First-principles data

PtS2 in R-3m
functional: r2SCAN+rVV10 shifted to the HSE06 gap
calculated absorption onset relative to the band gap: 0.33 eV
direct-transition absorption onset at α = 10 × 10⁴ cm⁻¹: 2.18 eV
ideal solar conversion efficiency of a 0.5 micron thick PV cell without phonon-assisted absorption: 20.4 %